Calculated properties

r2SCAN meta-GGA predicts that Li$_{3}$Nd$_{2}$LuSe$_{4}$S$_{2}$ (P-3m1) (remark: 4f levels left out) has a calculated band gap of 1.73 eV.
r2SCAN+rVV10 gives Cs$_{2}$TlBiSb$_{2}$ (Cm) an atomic volume of 40.2 A^3/atom.